Calculated properties

[r2SCAN] Y₃IrIn₅ (space group P6̄2m): absorption of a small sphere in water (400 to 700 nm) = 12 μm²/μm³, absorption of a small sphere in water (700 to 1350 nm) = 5.5 μm²/μm³
[r2SCAN] Sc₂RhGa₈ (space group P4/mmm): absorption of a small sphere in water (400 to 700 nm) = 11 μm²/μm³, absorption of a small sphere in water (700 to 1350 nm) = 4.1 μm²/μm³
[r2SCAN] Ca₂Pt₄GeAs₃ (space group P4̄m2): absorption of a small sphere in water (400 to 700 nm) = 24 μm²/μm³, absorption of a small sphere in water (700 to 1350 nm) = 6.6 μm²/μm³
[r2SCAN] Ca3MgAl (space group Pm-3m): absorption of a small sphere in water (400 to 700 nm) = 36 μm²/μm³, absorption of a small sphere in water (700 to 1350 nm) = 6.4 μm²/μm³
[r2SCAN] CaNiSn (space group C2/m): absorption of a small sphere in water (400 to 700 nm) = 23 μm²/μm³, absorption of a small sphere in water (700 to 1350 nm) = 6.9 μm²/μm³
[r2SCAN] Sr₂AuGe₃ (space group Fmmm): absorption of a small sphere in water (400 to 700 nm) = 12 μm²/μm³, absorption of a small sphere in water (700 to 1350 nm) = 7.0 μm²/μm³
[r2SCAN] Y₂Cu₂Sn (space group Cmmm): absorption of a small sphere in water (400 to 700 nm) = 20 μm²/μm³, absorption of a small sphere in water (700 to 1350 nm) = 6.4 μm²/μm³
[r2SCAN] Sr2Ir3Ge (space group R-3m): absorption of a small sphere in water (400 to 700 nm) = 21 μm²/μm³, absorption of a small sphere in water (700 to 1350 nm) = 4.0 μm²/μm³
[r2SCAN] TiMnRuGe (space group I4̄m2): absorption of a small sphere in water (400 to 700 nm) = 9.3 μm²/μm³, absorption of a small sphere in water (700 to 1350 nm) = 4.0 μm²/μm³
[r2SCAN] Sc₃TiRh₄ (space group P4/mmm): absorption of a small sphere in water (400 to 700 nm) = 17 μm²/μm³, absorption of a small sphere in water (700 to 1350 nm) = 6.5 μm²/μm³
[r2SCAN] Pd₃Au₂Zn₂ (space group C2/m): absorption of a small sphere in water (400 to 700 nm) = 21 μm²/μm³, absorption of a small sphere in water (700 to 1350 nm) = 5.7 μm²/μm³
[r2SCAN] Ag₆Zn₇ (space group R3̄m): absorption of a small sphere in water (400 to 700 nm) = 11 μm²/μm³, absorption of a small sphere in water (700 to 1350 nm) = 3.3 μm²/μm³
[r2SCAN] HfZrAs₂ (space group P6₃mc): absorption of a small sphere in water (400 to 700 nm) = 18 μm²/μm³, absorption of a small sphere in water (700 to 1350 nm) = 5.5 μm²/μm³
[r2SCAN] CaZnSi (space group P6₃/mmc): absorption of a small sphere in water (400 to 700 nm) = 16 μm²/μm³, absorption of a small sphere in water (700 to 1350 nm) = 5.7 μm²/μm³
[r2SCAN] TiNiPtGa (space group F4̄3m): absorption of a small sphere in water (400 to 700 nm) = 10 μm²/μm³, absorption of a small sphere in water (700 to 1350 nm) = 6.6 μm²/μm³
[r2SCAN] ScNi₂Ge₃ (space group I4/mmm): absorption of a small sphere in water (400 to 700 nm) = 15 μm²/μm³, absorption of a small sphere in water (700 to 1350 nm) = 6.1 μm²/μm³
[r2SCAN] NpFe₄Al₈ (space group I4/mmm): absorption of a small sphere in water (400 to 700 nm) = 13 μm²/μm³, absorption of a small sphere in water (700 to 1350 nm) = 4.1 μm²/μm³
[r2SCAN] Hf₅Rh₂In₄ (space group Pbam): absorption of a small sphere in water (400 to 700 nm) = 13 μm²/μm³, absorption of a small sphere in water (700 to 1350 nm) = 4.3 μm²/μm³
[r2SCAN] CrMn₃ (space group P4̄m2): absorption of a small sphere in water (400 to 700 nm) = 13 μm²/μm³, absorption of a small sphere in water (700 to 1350 nm) = 5.5 μm²/μm³
[r2SCAN] YbFe₄P₁₂ (space group Im3̄): absorption of a small sphere in water (400 to 700 nm) = 4.4 μm²/μm³, absorption of a small sphere in water (700 to 1350 nm) = 1.8 μm²/μm³
[r2SCAN] VCr2C (space group Cmcm): absorption of a small sphere in water (400 to 700 nm) = 9.8 μm²/μm³, absorption of a small sphere in water (700 to 1350 nm) = 3.6 μm²/μm³
[r2SCAN] SrRu₂GeP (space group I4mm): absorption of a small sphere in water (400 to 700 nm) = 16 μm²/μm³, absorption of a small sphere in water (700 to 1350 nm) = 8.6 μm²/μm³
[r2SCAN] Ti₄Sn₂CN (space group P3̄m1): absorption of a small sphere in water (400 to 700 nm) = 15 μm²/μm³, absorption of a small sphere in water (700 to 1350 nm) = 6.6 μm²/μm³
[r2SCAN] Ti3Ta3Sb2 (space group R32): absorption of a small sphere in water (400 to 700 nm) = 13 μm²/μm³, absorption of a small sphere in water (700 to 1350 nm) = 4.8 μm²/μm³